Calculated properties

CrCoP₂ (Pmc2₁, #26) by HSE06 -> calculated electronic band gap 0.0 eV
CsAs₄F₁₃ (I4̄, #82) by HSE06 -> calculated electronic band gap 6.9 eV
C₁₀H₁₃AgO₂S₂ (P1̄, #2) by HSE06 -> calculated electronic band gap 3.8 eV
Rb₂U₃WO₁₂ (C2/m, #12) by HSE06 -> calculated electronic band gap 2.9 eV
Li₂MgCoCl₆ (R3, #146) by HSE06 -> calculated electronic band gap 4.4 eV
CsMnHfS₃ (Cmcm, #63) by HSE06 -> calculated electronic band gap 0.0 eV
CaSi₇N₁₀ (Pc, #7) by HSE06 -> calculated electronic band gap 5.1 eV
NbNiZn2 (P4/mmm) by r2SCAN -> calculated electronic band gap 0.0 eV